Relaxed structures from a DFT study of the gas-phase protolysis W(CH3)5(OH) + H2O → W(CH3)4(OH)2 + CH4

They can include metastable forms and fragments. Learned potentials proposed many of the starting structures.

A free molecule (5 C, 16 H, 1 O and 1 W atoms, singlet), relaxed in ωB97X-D3(BJ):
23
pbc="F F F"
W 0.329 -0.106 0.198
C -1.815 0 0.576
H -2.338 -0.875 0.157
H -1.924 -0.053 1.675
H -2.323 0.908 0.228
C 0.024 1.954 0.819
H 0.928 2.492 0.472
H -0.855 2.483 0.433
H -0.002 1.989 1.922
C 1.562 -0.92 -1.34
H 2.175 -1.682 -0.826
H 1.032 -1.392 -2.179
H 2.246 -0.154 -1.739
C -0.179 -2.048 0.9
H -0.702 -2.599 0.102
H -0.775 -2.104 1.82
H 0.797 -2.535 1.077
C -0.423 0.822 -1.611
H -0.856 -0.014 -2.191
H -1.2 1.585 -1.485
H 0.395 1.246 -2.216
O 1.76 0.109 1.405
H 2.143 0.896 1.802
